Calculations on monoclinic Sr6AuN (space group C2/m, #12) with HISS yield a density of electronic states g(E) within roughly 0.4 eV on either side of the Fermi level of 0.604 states/eV per atom.

Calculations on a (010)-cut slab of FePd5 (about 11 Å thick, with Cu for the outermost Pd) with HSE06 yield a total magnetic moment per atom of 0.67 μB per atom.

With BEEF-vdW, we obtain for substitutional In on the Mg site in wurtzite-derived Mg2PN3 (1 in 16) a cell spin magnetic moment of 0.999 Bohr magnetons and a largest local magnetic moment (spin contribution) of 0.252 Bohr magnetons.

Calculations on the (101) facet of tetragonal Cs2IrCl4Br2 (space group I4/mmm, #139) (11.9 Å film) with PBEsol yield a WF of 5.58 eV.

With r²SCAN, we obtain for monoclinic La2WMoC3 (space group Cm, #8) an enthalpy of formation of -0.30 eV/atom.

With HISS, we obtain for trigonal Ba3LaFe2O9 (space group P-3m1, #164) a largest local magnetic moment (spin contribution) of 3.497 Bohr magnetons.

Calculations on tetragonal ZrCu2Si2 (space group I4/mmm, #139) with PBEsol yield a c33 of 259.7 GPa, a c44 of 79.25 GPa, a VRH Poisson's ratio of 0.293, a polycrystalline longitudinal sound velocity of 6.321 km s⁻¹, a shear sound speed (polycrystalline) of 3.418 km s⁻¹ and a Debye temperature (elastic) of 470.7 K.

With PET-OMat-S (machine-learned potential), we obtain for monoclinic Ag2Hg4InGaSe8 (space group Pm, #6) a G_Hill of 14.49 GPa, a VRH-averaged elastic modulus E of 39.09 GPa, a highest zone-center phonon frequency of the computed cell of 226.6 1/cm, a mixing energy relative to AgHg2InSe4 and AgHg2GaSe4 in the Ama2 structure of 2.404 meV per atom, a VRH Poisson's ratio of 0.349 and a polycrystalline longitudinal sound velocity of 3.085 km s⁻¹.

With r²SCAN+rVV10, we obtain for a neutral Fe-on-Ag antisite in tetragonal FePd9Ag2 (space group P4/mmm, #123) (24-atom cell, from the pure elements) (remark: doubtful: it includes the strain energy of another functional's geometry) an energy of formation of -0.23 eV.

Calculations on orthorhombic La4RuCu2Au (space group Pmm2, #25) with SG4 yield an enthalpy of formation of -0.27 eV/atom.

Calculations on substitutional Te on the Se site (site 2 of 2) in trigonal Ti3S4Se2 (space group P3m1, #156) (1 in 8) with SevenNet-0 (machine-learned potential) (remark: doubtful: it includes the strain energy of another functional's geometry) yield a substitution energy of 0.33 eV.

With HISS, we obtain for the (100) facet of monoclinic Cs2Tl3Cl5 (space group C2/m, #12) (6.7 Å film) an ionization potential of 6.26 eV.

With vdW-DF3-opt1, we obtain for substitutional Cd on the Ag site in orthorhombic Sc5Co2Ag (space group Fmmm, #69) (1 in 4) a substitution energy of 0.15 eV.

Calculations on the (010) facet of monoclinic Pd5Al6 (space group C2/m, #12) (12.6 Å film) with HSE06 (remark: doubtful: it includes the strain energy of another functional's geometry) yield a surface energy γ of 1.33 J/m2.

Calculations on substitutional N on the S site in orthorhombic MnS (space group Cmc21, #36) (1 in 16) with r²SCAN yield a theoretical widest gap in the density of states around EF of 0.335 eV and a theoretical gap between the highest occupied and lowest unoccupied levels of 0.070 eV.

With SOGGA, we obtain for the (010) surface of Mn2Fe2Co (space group Fmmm) (3.9 Å film) a density of electronic states g(E) within roughly 0.2 eV on either side of the Fermi level of 1.125 states/eV per atom, a DOS spin polarization near EF of -17.84 % and a largest local magnetic moment (spin contribution) of 2.482 Bohr magnetons.